Simulation summary

Crystal, Space group, System, Functional, Remark, Result
"Si(100)-(2×1), with one Cl on each dimer atom", -, "etch step (*Ge)SiCl3 + Cl(g) → *Ge• + SiCl4(g) (Cl• breaking the last Si-Ge back bond, from the Si side; once the site has reacted with 2 Cl2; Ge in place of two of the site's Si neighbours), 1.18 nm² cell", transition-state theory on HSE06-D3(BJ)//r²SCAN+rVV10, this method missed its lab check on barriers; includes the strain of a crowded layer; semilocal DFT tends to lower or remove radicals' barriers, "log10 of the rate coefficient in s⁻¹ for crossing the activation barrier from the adsorbed state, 25 °C 2.5; log10 of the rate coefficient in s⁻¹ for crossing the activation barrier from the adsorbed state, 250 °C 6.9; log10 of the rate coefficient in s⁻¹ for crossing the activation barrier from the adsorbed state, 600 °C 9.2"
chlorine substituting for oxygen in amorphous InGaZnO4 generated with a cooling rate of 3 K/ps, -, "O site, original bond lengths 1.99 Å (Zn), 2.03 Å (In), 2.05 Å (In), Fermi energy at the CBM, relative to ½Cl2 and ½O2", HISS, a learned potential made the glass; not checked against measurements; one site in one model; includes a lasting rearrangement of the glass, E_f (q = -1) 2.83 eV
amorphous SiO2 surface bearing 4.1 OH groups per nm², -, "MoO2Cl2 adsorbed on a full inhibitor layer of aniline (bound by aniline + OH* → C6H6N* + H2O; 3.4 per nm²), less one molecule per cell,, lateral cell area: 1.45 nm²", transition-state theory on r²SCAN+rVV10, not checked against measurements; one patch of a glass that a learned potential made; the slab has a lower form; with estimated vibrations, molecular desorption activation energy from the local Arrhenius slope at 400 °C 0.61 eV; log10 of the prefactor of molecular desorption in s⁻¹ at 400 °C 17.3; decadic logarithm of the molecular desorption rate constant in s⁻¹ at 250 °C 11.4; decadic logarithm of the molecular desorption rate constant in s⁻¹ at 400 °C 12.7
amorphous HfO2 surface bearing 6.7 OH groups per nm², -, "reaction O-H* + HfCp2Me2 → O-Hf(C5H5)2Me* + CH4 (HfCp2Me2 = bis(cyclopentadienyl)dimethylhafnium) at a full inhibitor layer of (dimethylamino)trimethylsilane (bound by SiMe3(NMe2) + H* → SiC3H9* + C2H7N; 2.5 per nm²), lateral cell area 1.19 nm², under 10 Pa of gas", transition-state theory on ωB97M-V//r²SCAN+rVV10, not checked against measurements; one patch of a glass that a learned potential made; with estimated vibrations, "log10 of the net rate per site in s⁻¹ at 150 °C, ignoring competing reactions -19.3; log10 of the net rate per site in s⁻¹ at 250 °C, ignoring competing reactions -16.2; log10 of the net rate per site in s⁻¹ at 350 °C, ignoring competing reactions -14.0"
2H-molybdenum(IV) selenide, -, Zn(Mo) defect, r²SCAN+rVV10, -, zinc Bader net charge at a total defect charge of +1 0.77 e; zinc Bader net charge at a total defect charge of -2 0.84 e
4H-carborundum, "P6_3mc, No. 186", "Cu(i) defect, lowest-energy structure taken separately for each charge", hybrid DFT (HSE06), not checked against measurements, "defect relaxation volume in charge state +1 at E_F = E_VBM 10.1 Å³; relaxation volume in charge state +1 with the Fermi level at the conduction band minimum 10.5 Å³; rate of change of the formation energy with equibiaxial tensile strain in (001), charge +1, Fermi level at the top of the valence band -301 meV/%; rate of change of formation energy with axial tensile strain, stress applied along [100] only, charge +1, electron chemical potential at the valence band maximum -119 meV/%"
thermal ALD cycle MoCl4 / purge / H2O / purge for Mo on Mo(111), -, "doses: 10 Pa for 2 s then 100 Pa for 10 s, with 5 s purges", a mean-field microkinetic model on RPBE//rev-vdW-DF2 (worse than guessing on published processes), "this model missed its lab check; saturation is unsure, as dense layers rebuild the surface; no growth of Mo; that may be false, as this functional puts deposition too far uphill", net Mo gain per ALD cycle at a substrate temperature of 100 °C 0.00 atoms/nm²; net Mo gain per ALD cycle at a substrate temperature of 200 °C 0.00 atoms/nm²; net Mo gain per ALD cycle at a substrate temperature of 300 °C -0.055 atoms/nm²
clean ruthenium (0001) surface, -, "reaction Ru(chd)(CO)3 → Ru(chd)(CO)2* + CO* (Ru(chd)(CO)3 = tricarbonyl(1,3-cyclohexadiene)ruthenium) at a full inhibitor layer of bis(dimethylamino)dimethylsilane (bound by SiMe2(NMe2)2 → SiC6H17N2* + ½ H2; 1.9 per nm²), less one molecule per cell,, lateral cell area 1.57 nm², under 10 Pa of gas", transition-state theory on rev-vdW-DF2//r²SCAN+rVV10, not checked against measurements; an unconfirmed saddle; with estimated vibrations, "k_B T² d ln k/dT for the reaction from the adsorbed state at 250 °C 0.06 eV; log10[k(250 °C)/s⁻¹] for the adsorbed precursor state reacting 12.5; log10(k_rev/s⁻¹) at 250 °C 9.7; log10 of the forward rate per site in s⁻¹ at 250 °C, ignoring the reverse reaction 4.2"